crystal; system; theory; remark; transition-state energy relative to the initial state, excluding zero-point energy [eV]
H diffusion into the Si-terminated hexagonal MoSi2(10-11) surface; H areal density 1.4 nm⁻², from the energetically preferred site in the top 2.15 Å to that 2.15–4.3 Å below the surface; rev-vdW-DF2; "not checked against measurements; not the effective barrier, as the route passes a lower minimum that would trap the atom"; 0.44
H diffusion toward the bulk at the N-terminated (10-11) face of ε-phase TaN; weakest-bound of 8 H adatoms per supercell (9.5 atoms/nm²), from its preferred subsurface site in the top 2.15 Å to its preferred site 2.15 to 4.3 Å below the surface, others still adsorbed; rev-vdW-DF2; "not checked against measurements; not the effective barrier, as the route passes a lower minimum that would trap the atom"; 2.16